Formula, Space group, Theory, DOS near E_F (about ±0.2 eV) [states/eV per atom], Average band velocity magnitude at E_F [10⁵ m/s]
GeSiP2, Cm, WC, 0.193, 13.11